Simulation summary

Compound	Space group	Functional	Remark	E_form [eV per atom]
intermetallic BaMg3Ga2	C2/m	MS1	doubtful: it includes the strain energy of another functional's geometry	-0.3